Computed values

| Formula | Symmetry | System | Functional | Electron work function [eV] |
|---|---|---|---|---|
| IrSb | No. 194 | (21-30) surface plane | r²SCAN | 4.93 |
| Ni<sub>3</sub>PdSi<sub>4</sub> | No. 11 | (011) surface plane, no spin | r²SCAN | 4.70 |
| ZrFeCo | No. 74 | (121) surface plane | r²SCAN | 3.87 |
| Sc<sub>6</sub>Ni<sub>2</sub>Pd | No. 71 | (130) surface plane, no spin | r²SCAN | 3.40 |
| Rh<sub>3</sub>ZnAl<sub>2</sub> | No. 123 | (110) surface plane | r²SCAN | 4.71 |
| FeAu<sub>4</sub> | No. 87 | (110) surface plane | r²SCAN | 4.91 |
| Ni<sub>7</sub>PdSn<sub>8</sub> | No. 2 | (01-1) surface plane, no spin | r²SCAN | 4.41 |
| CaNiGe2 | Cmcm | (110) surface, no spin | r²SCAN | 3.19 |
| HoAu<sub>3</sub>Ga<sub>7</sub> | No. 167 | (10-10) surface plane | r²SCAN+rVV10 | 4.27 |
| ZrNbSi | No. 139 | (112) surface plane | PBEsol | 4.35 |
| TlSn<sub>2</sub>Te<sub>3</sub> | No. 71 | (010) surface plane | r²SCAN+rVV10 | 4.66 |
| NaIrIn<sub>5</sub> | No. 123 | (102) surface plane | r²SCAN | 3.80 |
| Mg<sub>2</sub>MnPd<sub>6</sub> | No. 136 | (001) surface plane | r²SCAN | 4.34 |
| KBa3Bi4O12 | Pmm2 | (010) surface | r²SCAN | 4.19 |
| Th<sub>2</sub>Tl<sub>3</sub> | No. 83 | (210) surface plane | r²SCAN | 3.50 |
| Nb5GaSb2 | I4/mcm | (210) surface | r²SCAN | 3.85 |